r²SCAN run on CuKTe2 (space group P4/mbm, No. 127) finished: high-frequency relative permittivity = 12.46
r²SCAN run on GeO4Zr (space group Cmmm, No. 65) finished: high-frequency relative permittivity = 4.49, min. optical phonon freq. = 132 cm^-1, highest zone-centre phonon wavenumber with the longitudinal-optical (LO) correction = 818 cm^-1, greatest of the three principal refractive indices = 2.20, maximum principal value of the zirconium Born effective charge tensor = 6.07 e
r²SCAN run on AgAs2LiTe4 (space group C2/m, No. 12) finished: high-frequency relative permittivity = 22.86
r²SCAN run on AgCs6KO2 (space group P-6m2, No. 187) finished: high-frequency relative permittivity = 9.30, min. optical phonon freq. = -8 cm^-1, highest zone-centre phonon wavenumber with the longitudinal-optical (LO) correction = 286 cm^-1
r²SCAN run on CsVO2(SeO3) (space group P21) finished: high-frequency relative permittivity = 3.11, min. optical phonon freq. = 38 cm^-1, highest zone-centre phonon wavenumber with the longitudinal-optical (LO) correction = 995 cm^-1, greatest of the three principal refractive indices = 1.80, maximum principal value of the vanadium Born effective charge tensor = 4.92 e
HSE run on RbHgGeF6 (space group C2/m) finished: high-frequency relative permittivity = 2.25, lowest zone-centre optical mode frequency = -14 cm^-1, highest zone-centre phonon wavenumber with the longitudinal-optical (LO) correction = 659 cm^-1
r²SCAN run on Li2O15Si7 (space group Aem2, No. 39) finished: high-frequency relative permittivity = 2.25
r²SCAN run on Cs2SiAs2 (space group Ibam) finished: high-frequency relative permittivity = 5.60
r²SCAN run on AuF4Na (space group P4/mbm, No. 127) finished: high-frequency relative permittivity = 2.40, min. optical phonon freq. = 49 cm^-1, highest zone-centre phonon wavenumber with the longitudinal-optical (LO) correction = 624 cm^-1, in-phase vibration frequency of Na and its periodic replicas = 154 cm^-1
r²SCAN run on YBr3(ClO2)2 (space group C2/m) finished: high-frequency relative permittivity = 3.46
r²SCAN run on Ag2PbSnTe3 (space group Pnma, No. 62) finished: high-frequency relative permittivity = 21.16
r²SCAN run on 2H-S2Sn (space group P-3m1, No. 164) finished: high-frequency relative permittivity = 6.72; vs observed: electronic permittivity 5.7 (along c, infrared reflectivity)
r²SCAN run on CaCl4Pb (space group P4/mmm, No. 123) finished: high-frequency relative permittivity = 3.66
r²SCAN run on Br5RbSn2 (space group I4/mcm, No. 140) finished: high-frequency relative permittivity = 4.65
r²SCAN run on cubic CsSnCl3 (space group Pm-3m) finished: high-frequency relative permittivity = 4.90, lowest zone-centre optical mode frequency = -78 cm^-1, highest zone-centre phonon wavenumber with the longitudinal-optical (LO) correction = 215 cm^-1
r²SCAN run on CsO4STl (space group P-3m1, No. 164) finished: high-frequency relative permittivity = 3.03
r²SCAN run on K2PdAs2 (space group Cmcm) finished: high-frequency relative permittivity = 7.53
r²SCAN run on Rb2LiLaF6 (space group Fm-3m) finished: high-frequency relative permittivity = 2.19, lowest zone-centre optical mode frequency = -29 cm^-1, highest zone-centre phonon wavenumber with the longitudinal-optical (LO) correction = 474 cm^-1
r²SCAN run on Bi2CN2O2 (space group Cmce, No. 64) finished: high-frequency relative permittivity = 6.86
r²SCAN run on AlCsO2 (space group Fd-3m, No. 227) finished: high-frequency relative permittivity = 3.07, lowest zone-centre optical mode frequency = 74 cm^-1, highest zone-centre phonon wavenumber with the longitudinal-optical (LO) correction = 920 cm^-1
r²SCAN run on AlCOSc (space group P-3m1, No. 164) finished: high-frequency relative permittivity = 7.73, min. optical phonon freq. = 125 cm^-1, highest zone-centre phonon wavenumber with the longitudinal-optical (LO) correction = 787 cm^-1, greatest of the three principal refractive indices = 2.93, maximum principal value of the scandium Born effective charge tensor = 4.38 e
r²SCAN run on alpha-quartz O2Si finished: high-frequency relative permittivity = 2.38, min. optical phonon freq. = 129 cm^-1, highest zone-centre phonon wavenumber with the longitudinal-optical (LO) correction = 1243 cm^-1, Pekar factor 1/ε_∞ − 1/ε_0 = 0.196; vs observed: electronic permittivity 2.4 (α-quartz)
r²SCAN run on Cs4BaI6 (space group I4/mmm) finished: high-frequency relative permittivity = 3.35
r²SCAN run on Ba2OTe (space group P4/nmm, No. 129) finished: high-frequency relative permittivity = 4.84, lowest zone-centre optical mode frequency = 37 cm^-1, highest zone-centre phonon wavenumber with the longitudinal-optical (LO) correction = 428 cm^-1, mean polar phonon frequency = 85 cm^-1